DFT results

- TiN(111), with a full layer of O in the places of the next N, and H on one O in three, carrying the product of Ru(chd)(CO)3 → Ru(chd)(CO)2* + CO, reaction Ru(chd)(CO)2* + H2 → Ru(chd)(CO)(H2)* + CO, 0.93 nm² cell, gas at 10 Pa: transition-state theory on r2SCAN+rVV10 (remark: not checked against measurements; the ligand could probably leave far faster unaided; the saddle may be that of another motion; with estimated vibrations) log10 of the net turnover frequency in s⁻¹ at 150 °C, neglecting competing reactions -18.8, log10 of the net turnover frequency in s⁻¹ at 250 °C, neglecting competing reactions -14.7, log10 of the net turnover frequency in s⁻¹ at 350 °C, neglecting competing reactions -11.9, log10 of the net turnover frequency in s⁻¹ at 450 °C, neglecting competing reactions -9.9
- clean (110) facet of Mo, reaction MoO2Br2 → MoO2Br* + Br* at a full inhibitor layer of butanethiol (bound by BuSH → C4H9S* + ½ H2; 5.9 per nm²), 1.54 nm² cell, gas at 10 Pa: transition-state theory on r2SCAN+rVV10 (remark: not checked against measurements; from a constrained structure, not a true saddle; other bonds change too; the inhibitors move aside, over an unknown barrier; the top may be a constrained point on the way into the layer; with estimated vibrations) log10 of the reverse rate constant in s⁻¹ at 400 °C -13.5
- methylated amorphous SiO2 with 2.8 Si-CH3/nm² and 1.4 OH/nm² (model of SiOCH), reaction O-H* + Cu(hfac)2 → O-Cu(hfac)* + Hhfac (Cu(hfac)2 = bis(hexafluoroacetylacetonato)copper), 2.90 nm² cell: ωB97M-V//r2SCAN+rVV10 (remark: not checked against measurements; one patch of a glass that a learned potential made; the slab may have a lower form) reaction energy from the separated reactants to the separated products 0.37 eV
- clean (111) facet of Cu, reaction Ru(acac)3 → C15H20O6Ru* + H* (by C-H scission; Ru(acac)3 = tris(acetylacetonato)ruthenium), 1.48 nm² cell: RPBE//r2SCAN+rVV10 (remark: r2SCAN+rVV10 missed its lab check on barriers) apparent barrier (transition state vs. separated reactants) 3.61 eV
- distorted bare cubic TaN(100) surface, reaction [C2H3O2]* + HfCl4 → Cl* + [C2H3O2]HfCl3* at a full inhibitor layer of acetic acid (bound by AcOH → C2H3O2* + ½ H2; 5.2 per nm²), 1.54 nm² cell: rev-vdW-DF2//r2SCAN+rVV10 (remark: not checked against measurements; in the adsorbed product the ligand only bridges to the surface; the ideal slab's distortion is peculiar to this cell) reaction energy with the products still adsorbed, referenced to the separated reactants -0.65 eV
- model ruthenium native oxide, disordered RuO2 on Ru(0001), OH density 3.8 per nm², reaction Ru(chd)(CO)3 → Ru(chd)(CO)2* + CO (Ru(chd)(CO)3 = tricarbonyl(1,3-cyclohexadiene)ruthenium), 1.57 nm² cell: optB88-vdW//r2SCAN+rVV10 (remark: r2SCAN+rVV10 missed its lab check on barriers; a lower, reacted state exists; a structure isn't fully relaxed; its electronic state is in doubt; one patch of a glass that a learned potential made; other bonds change too) activation barrier from the adsorbed state 0.88 eV
- amorphous HfO2 with 6.7 OH per nm², tetrakis(dimethylamido)hafnium adsorbed on a full inhibitor layer of (3-aminopropyl)triethoxysilane (bound by APTES + H* → SiC7H18NO2* + C2H6O; 1.7 per nm²), less one molecule per cell,, 1.19 nm² cell, gas at 10 Pa: transition-state theory on ωB97M-V//r2SCAN+rVV10 (remark: not checked against measurements; one patch of a glass that a learned potential made; the reference layer relaxed to a lower form; with estimated vibrations) log10(equilibrium coverage) of the molecularly adsorbed species at 250 °C, as a fraction of sites and with reactions neglected -3.3
- W(110), with half a layer of O in threefold hollows (2×1), reaction MoOCl4 → MoCl2* + O* + Cl* + Cl* (in which further bonds part too), 1.13 nm² cell: RPBE//r2SCAN+rVV10 (remark: not checked against measurements) reaction energy with the products still adsorbed, referenced to the separated reactants -1.95 eV
- amorphous MoO3 with 4.1 OH/nm² (model of the native oxide on Mo), reaction C2H5O* + H2O → EtOH + OH* at a full inhibitor layer of ethanol (bound by EtOH + OH* → C2H5O* + H2O; 3.4 per nm²), 1.46 nm² cell, gas at 10 Pa: transition-state theory on optB88-vdW//r2SCAN+rVV10 (remark: r2SCAN+rVV10 missed its lab check on layers' densities and losses; one patch of a glass that a learned potential made) Arrhenius activation energy referenced to the adsorbed state at 250 °C 0.60 eV, lg(k/s⁻¹) for the reaction starting from the adsorbed state, 250 °C 6.3, log10 of the probability of reaction per gas-surface collision at 250 °C -7.0
- amorphous WO3 with 4.1 OH per nm² (a model of tungsten's native oxide), carrying the product of O-H* + RuCpEt(CO)2 → O-Ru(C5H5)(CO)2* + C2H6, reaction Ru(C5H5)(CO)2* + H2 → RuH(C5H5)(CO)2* + H* (with that H on an atom that held the fragment, and then RuC7H6O2 leaves to the gas), 1.46 nm² cell, gas at 10 Pa: transition-state theory on HSE06-D3(BJ)//r2SCAN+rVV10 (remark: not checked against measurements; an upper limit; one patch of a glass that a learned potential made; the precursor's own reaction is doubtful) log10 of the net turnover frequency in s⁻¹ at 150 °C, neglecting competing reactions -9.5, log10 of the net turnover frequency in s⁻¹ at 250 °C, neglecting competing reactions -7.0, log10 of the net turnover frequency in s⁻¹ at 350 °C, neglecting competing reactions -5.2, log10 of the net turnover frequency in s⁻¹ at 450 °C, neglecting competing reactions -3.9
- bare NiAl(110) surface, reaction [C4H9S]* + MoCl5 → Cl* + [C4H9S]MoCl4 at a full inhibitor layer of butanethiol (bound by BuSH → C4H9S* + ½ H2; 6.5 per nm²), less one molecule per cell,, 0.92 nm² cell: r2SCAN+rVV10 (remark: not checked against measurements; a lower path may exist; from a constrained structure, not a true saddle; the reference layer relaxed to a lower form; the top may be a constrained point on the way into the layer) apparent barrier (transition state vs. separated reactants) -0.41 eV
- bare cubic TaN(100), distorted versus amorphous SiO2 with 4.1 OH per nm², initial uptake of (benzene)(1,3-cyclohexadiene)ruthenium with no inhibitor, precursor at 10 Pa: transition-state theory on rev-vdW-DF2//r2SCAN+rVV10 (no better than guessing on published processes) (remark: this method missed its lab check on sticking probabilities; first steps on ideal surfaces, not a film's selectivity; one patch of a glass that a learned potential made; the limits are for a further step that takes 1 s or no time; the slab has a lower form; this approach missed its lab check on selectivity; uptake on SiO2 may be too low; uptake on TaN(100) may be too high) lower bound on log10 of the TaN(100):SiO2 uptake-rate ratio at 150 °C 2.7, lower bound on log10 of the TaN(100):SiO2 uptake-rate ratio at 250 °C 3.2, lower bound on log10 of the TaN(100):SiO2 uptake-rate ratio at 350 °C 3.6, upper end of the estimated range of log10 of the TaN(100)-to-SiO2 uptake rate ratio at 150 °C 6.0, upper end of the estimated range of log10 of the TaN(100)-to-SiO2 uptake rate ratio at 250 °C 8.6, upper end of the estimated range of log10 of the TaN(100)-to-SiO2 uptake rate ratio at 350 °C 10.3
- clean (10-10) facet of Ru, reaction Hf(NMe2)4 → C8H23HfN4* + H* (by C-H scission; Hf(NMe2)4 = tetrakis(dimethylamido)hafnium) at a full inhibitor layer of (dimethylamino)trimethylsilane (bound by SiMe3(NMe2) → SiC5H14N* + ½ H2; 2.2 per nm²), less one molecule per cell,, 0.92 nm² cell: r2SCAN+rVV10 (remark: r2SCAN+rVV10's magnetism here may be an artefact) reacting C–H bond distance at the saddle point 1.55 Å, reacting H–Ru bond distance at the saddle point 1.73 Å, reacting C–Ru bond distance at the saddle point 2.30 Å
- amorphous Ta2O5 with 4.7 OH per nm², carrying the product of O-H* + Mo(C6H6)2 → O-Mo(C6H6)(C6H6·H)*, reaction Mo(C6H6)(C6H6·H)* + H2 → MoH(C6H6)* + C6H6·H2, 1.27 nm² cell, gas at 10 Pa: transition-state theory on optB88-vdW//r2SCAN+rVV10 (remark: not checked against measurements; one patch of a glass that a learned potential made; the slab has a lower form; with estimated vibrations) Arrhenius-form activation energy for release of the gaseous product from the surface at 250 °C 2.00 eV, log10 of the desorption rate constant of the gaseous product in s⁻¹ at 250 °C -0.5
- (0001) facet of hexagonal La2O3 bearing 10.0 hydroxyl (OH) groups per square nanometer, reaction HfCl4 → HfCl3* + Cl* at a full inhibitor layer of butanethiol (bound by BuSH + OH* → C4H9S* + H2O; 5.8 per nm²), less one molecule per cell,, 1.20 nm² cell, gas at 10 Pa: transition-state theory on ωB97M-V//r2SCAN+rVV10 (remark: not checked against measurements; from a constrained structure, not a true saddle; other bonds change too; the inhibitors move aside, over an unknown barrier; the slab has a lower form; the surface has many forms, and lower ones may exist; the top may be a constrained point on the way into the layer; with estimated vibrations) lg(k/s⁻¹) for the reaction starting from the adsorbed state, 250 °C 7.8
- amorphous Si3N4 with surface densities of 4.3 NH2 and 4.3 NH per nm², reaction [C9H21NO3Si]H* + Ru(EtCp)2 → [C9H21NO3Si]Ru(EtCp)* + EtCpH (Ru(EtCp)2 = bis(ethylcyclopentadienyl)ruthenium) at a full inhibitor layer of (3-aminopropyl)triethoxysilane (bound by APTES → SiC9H22NO3* + H*; 1.7 per nm²), 1.16 nm² cell, gas at 10 Pa: transition-state theory on rev-vdW-DF2//r2SCAN+rVV10 (remark: not checked against measurements; a spectator ligand has slipped on or left its metal; an unconfirmed saddle; its edge-sharing tetrahedra may be unusually reactive; one patch of a glass that a learned potential made; the reference layer relaxed to a lower form; the separated products may be too high; the slab has a lower form; with estimated vibrations) log10 of the net turnover frequency in s⁻¹ at 150 °C, neglecting competing reactions -33.9, log10 of the net turnover frequency in s⁻¹ at 250 °C, neglecting competing reactions -27.7, log10 of the net turnover frequency in s⁻¹ at 350 °C, neglecting competing reactions -23.5